PBE predicts that BiNa<sub>3</sub>O<sub>4</sub> (P2/c) has an electron band mass of 0.36 m_0.

PBEsol predicts that a neutral O vacancy (site 2 of 2) in ordered Hf<sub>0.5</sub>Zr<sub>0.5</sub>GeO<sub>4</sub> (C2) (24-atom cell, μ<sub>i</sub> = μ<sub>i</sub>(pure element)) (remark: doubtful: it relaxed to a cell whose proportions differ from the given one's by over 8%) has a formation enthalpy of 4.09 eV.

WC predicts that a neutral Sb vacancy (site 1 of 3) in ordered GaSb<sub>0.5</sub>As<sub>0.5</sub> (P3m1) (36-atom supercell) has a calculated energy gap between occupied and unoccupied states of 0.000 eV.

vdW-DF-cx gives Sn substituting for Si in orthorhombic PtSi (Pnma) (25% Sn) a D(E) averaged from about 0.4 eV below to about 0.4 eV above E<sub>F</sub> of 0.269 states/eV per atom.

SevenNet-0 (machine-learned potential) gives ScHf2C3 (P-3m1) a bulk modulus of 234 GPa.

r2SCAN+D4 gives ordered ThAs<sub>0.5</sub>P<sub>0.5</sub> (P4/mmm) a cell volume per atom of 23.2 Å^3/atom.

PBE0@PBE predicts that ordered W<sub>0.5</sub>Mo<sub>0.5</sub>S<sub>2</sub> (Cm) has a calculated lowest direct band-gap energy E<sub>dir</sub> of 2.840 eV. In the lab, W0.5Mo0.5S2 (alloy, P63/mmc) shows a smallest direct gap of 1.86 eV (300 K, A exciton transition energy, exciton binding not added).

MEAM (force field) gives CoFe<sub>2</sub>Mn(110) (P4mm) (6.0 Å slab) a surface energy per unit area of 2.05 J m-2.

PET-OMat-S (machine-learned potential) gives ordered In<sub>0.5</sub>Ga<sub>1.5</sub>S<sub>3</sub> (R3) a ΔH<sub>f</sub> of -0.48 eV per atom.

PBEsol gives HfNTi(100) (Cmmm) (3.5 Å slab) a surface energy per unit area of 2.30 J m-2.

PBE+D4 predicts that a neutral In vacancy (site 1 of 2) in InAlP2 (P3m1) (32-atom cell) (remark: doubtful) has a net magnetic moment of the simulation cell (spin only) of 1.044 μ_B.

PBEsol predicts that a neutral As vacancy (next to 3 Al and 1 Ga) in GaAl3PAs3 (Pm) (32-atom cell) has a calculated largest energy gap near the Fermi level of 0.878 eV and a calculated energy gap between occupied and unoccupied states of 0.000 eV.

HSE06 predicts that Al<sub>2</sub>LaO<sub>6</sub>Y (P4/mmm) has a calculated energy band gap of 4.62 eV.

LDA gives AgLiS(100) (Cmcm) (4.5 Å slab) an EA of 3.47 eV.

PBEsol predicts that a neutral Pd-on-Pt antisite defect in PdPtSi<sub>2</sub> (Pmn2<sub>1</sub>) (32-atom supercell) has a D(E) averaged from about 0.4 eV below to about 0.4 eV above E<sub>F</sub> of 0.277 states/eV per atom.

PBE+D2 gives HLi<sub>4</sub>N(110) (I4<sub>1</sub>/a) (3.4 Å slab) (remark: doubtful: it includes the strain energy of another functional's geometry) a surface energy per unit area of 1.03 J m-2.